{"formula": "CaIn2GeO6", "sg": "R3, #146", "case": "R3 chemical order, 60% hetero-pairs", "xc": "AM05", "remark": "doubtful: it includes the strain energy of another functional's geometry", "energy relative to the R-3 ordering with 40% unlike pairs [meV/atom]": 45.08}